{"formula": "(2×1)-reconstructed Si(100) carrying one F on every dimer atom", "case": "etch step (*Ge)2SiF2 + HF(g) → (*Ge)SiF3 + *GeH (HF breaking the Si-Ge back bond; once the site has reacted with 1 F2; Ge in place of three of the site's Si neighbours), 1.18 nm² cell", "xc": "HSE06-D3(BJ)//r²SCAN+rVV10", "remark": "not checked against measurements", "initial-state adsorption energy E_ads (negative values indicate binding) [eV]": -0.25, "reaction energy referenced to the separated reactants [eV]": -0.88}
{"formula": "silanol-terminated SiO₂(101) in the α-cristobalite structure, αOH = 4.9 OH/nm² (single silanols only)", "case": "reaction O-W(NtBu)2(NMe2)* + H2O → O-W(NtBu)2(OH)* + HNMe2 (co-reactant's ligand exchange; following O-H* + W(NtBu)2(NMe2)2 → O-W(NtBu)2(NMe2)* + HNMe2; the grafted W is bonded to one O of the surface), 1.63 nm² cell", "xc": "r²SCAN+rVV10", "remark": "not checked against measurements", "binding energy before reaction (negative if bound) [eV]": -0.76, "reaction energy after desorption of the gaseous product, relative to the separated reactants [eV]": 0.07, "best-site reaction energy including product desorption, from separated reactants to separated products (best of the sites found) [eV]": -0.03, "reaction energy from separated reactants to adsorbed products, before desorption [eV]": -0.85, "desorption energy of the volatile product [eV]": 0.92}